Crystal	Space group	Theory	net spin magnetic moment including spin–orbit interaction [μB per formula unit]
Sc-In-Bi compound Sc5In2Bi2	Cmce, no. 64	r2SCAN+rVV10	0.80